Simulation summary

formula & symmetry & case & functional & remark & result \\
\hline
TaNb₂W₃(1 1 0) surface & P4/mmm & 9.1 Å thick film & HSE03 & - & D(E) averaged from about 0.2 eV below to about 0.2 eV above E_F 0.694 states/eV per atom \\
Lu₆Al₂N & Fm3̄m & - & PET-OMAD-S (machine-learned potential) & - & arithmetic mean of the Voigt and Reuss shear moduli 37.58 GPa; modulus of elasticity (Hill average) 96.02 GPa; C11 107.7 GPa; C12 54.12 GPa; C44 47.13 GPa; highest Gamma-point phonon wavenumber of the calculated cell 397.4 1/cm \\
Ti₂Pd₂Sn(101̄1) surface & R3̄m & 3.7 Å thick film & MS0 & - & net magnetization 0.4 Bohr magnetons per atom \\
MgYAl₄(1 0 0) surface & Immm & 6.7 Å thick film & DFT-LDA & - & WF 4.3 eV \\
ordered Mg₀.₅Cd₀.₅In₂O₄ & C2/m & point defect Ti(In) (6-fold site), 1-in-8 replacement & r2SCAN meta-GGA & - & length of lattice vector a 10.92 Å; lattice constant b 6.403 Å; c-axis lattice parameter 6.328 Å; mean distance between the dopant and its 6 nearest neighbours 2.008 Å; relative variation of the volume per atom -1.065 % \\
ZrRu₁₇ & P6̄m2 & dopants far apart & GFN1-xTB (tight binding) & - & pair binding energy (negative = bound) -0.403 eV \\
Ta4Mo3 & C2/m & (100) surface, 10.1 Å film & SevenNet-l3i5 (machine-learned potential) & - & surface energy σ 2.4 J/m² \\
PuOBr(1 0 0) surface & P4/nmm & 6.1 Å thick film & r2SCAN meta-GGA & doubtful: it includes the strain energy of another functional's geometry & surface energy σ 0.9 J/m² \\
Zr₄PdAu(1 1 0) surface & P4/mmm & 9.3 Å thick film & r2SCAN meta-GGA & - & surface energy σ 1.8 J/m² \\
Nb₂CuAl₃ & P6₃/mmc & - & LDA (VWN) & - & D(E) averaged from about 0.4 eV below to about 0.4 eV above E_F 0.375 states/eV per atom \\
ZrTi₅N₆ & P4/mmm & point defect Nᵢ⁰, 48-site supercell, all Δμ = 0 relative to the elemental phases & HSE06 hybrid DFT & doubtful: it includes the strain energy of another functional's geometry & formation energy 3.1 eV \\
L12 Fe3Pt & Pm-3m & As substituting for Fe, 1 in 24 & DFT (PBEsol) & - & D(E) averaged from about 0.4 eV below to about 0.4 eV above E_F 1.165 states/eV per atom; spin polarization near the Fermi level -26.41 %; cell spin magnetic moment 60.71 Bohr magnetons; largest local spin magnetic moment μ_spin 2.589 Bohr magnetons \\
Ti₃MoRh₂(101̄0) surface & P3̄m1 & 11.3 Å thick film & HSE06 hybrid DFT & - & WF 3.5 eV \\
CsRb2Cr3Se6 & Cm & - & r2SCAN meta-GGA & - & atomic volume 25 Å3/atom \\
Cs₂ZnPo₂ & C2/c & point defect Rb(Cs), 1-in-12 replacement & r2SCAN meta-GGA & - & length of lattice vector a 10.88 Å; lattice constant b 15.59 Å; c-axis lattice parameter 7.382 Å; mean distance between the dopant and its 8 nearest neighbours 3.887 Å; relative variation of the volume per atom -0.760 % \\
Mg₄Pd₃ & R3̄ & point defect Pd(Mg)⁰ (next to 7 Mg and 7 Pd), 28-atom simulation cell & SOGGA & - & D(E) averaged from about 0.4 eV below to about 0.4 eV above E_F 0.398 states/eV per atom \\
CaRhCoP₂(1 0 0) surface & I4̄m2 & 7.8 Å thick film & HSE06 hybrid DFT & - & calculated E_gap 0.0 eV \\
PdPt₁₁Te₆ & Cm & intermediate defect pair & optB88-vdW & doubtful: it includes the strain energy of another functional's geometry & pair binding energy (negative = bound) 0.222 eV \\
RbLiSnBr₅Cl & P1 & - & r2SCAN meta-GGA & - & mixing enthalpy with respect to P312 RbLiSnCl₆ and P312 RbLiSnBr₆ -0.423 meV per atom \\
Ga₂BAs₂Sb & Imm2 & - & r2SCAN meta-GGA & - & atomic volume 21 Å3/atom \\
ordered CdSe₀.₇₅S₀.₂₅ & P4̄3m & - & Stillinger-Weber (force field) & - & atomic volume 27 Å3/atom \\
ScCr₂W₃ & Cm & - & MS-PBEl & - & D(E) averaged from about 0.4 eV below to about 0.4 eV above E_F 0.744 states/eV per atom \\
Sc₄Co₂Au & - & (0001)-oriented film, ~14 Å thick, indexed on the ordered crystal's axes, outermost Sc replaced by Ti & r2SCAN meta-GGA & doubtful: the run may have ended in a false, metastable or unconverged electronic or spin state & net magnetization 0.1 Bohr magnetons per atom \\
Mo₄Mn₅CrFe₂ & C2/m & - & HSE06 hybrid DFT & doubtful: it includes the strain energy of another functional's geometry & formation energy from the elements 1.3 eV per atom \\
YPd2Al & P63/mmc & Cd substituting for Al, 1 in 8 & SOGGA & - & energy of substitution 1.0 eV \\
Al5NP3As & Imm2 & (010) surface, 7.5 Å film & HSE06 hybrid DFT & doubtful: it includes the strain energy of another functional's geometry & surface energy σ 0.9 J/m² \\
SrAg₂SeTe(112̄0) surface & P3m1 & 4.5 Å thick film & r2SCAN meta-GGA & - & electron affinity 2.9 eV \\
ordered Zr₀.₅Ti₀.₅SSe & P2/m & - & LDA (VWN) & - & calculated E_gap 0.0 eV \\
Pt₅Zn₂Al & Pbam & point defect Ag(Pt) (next to 1 Al, 7 Pt and 4 Zn), 1-in-20 replacement & HSE06 hybrid DFT & - & energy of substitution 0.7 eV \\
ordered AlP₀.₈Sb₀.₂(1 0 0) surface & I4̄ & 17.7 Å thick film & HISS+SOC & - & ionization potential 5.6 eV \\
Cu₃PS₄ & Pmn2₁ & point defect Cr(Cu) (site 1 of 2), with 8.33% chromium & HSE06 hybrid DFT & - & calculated widest band gap in the vicinity of the Fermi level 1.758 eV; calculated energy gap between occupied and unoccupied states 1.758 eV; cell spin magnetic moment 5 Bohr magnetons; largest local spin magnetic moment μ_spin 3.995 Bohr magnetons \\
RuPt & P6̄m2 & - & r2SCAN meta-GGA & - & length of lattice vector a 2.754 Å; c-axis lattice parameter 4.406 Å; volumetric mass density 16.99 g/cc; average nearest-neighbor distance 2.717 Å; minimum nearest-neighbour distance 2.717 Å \\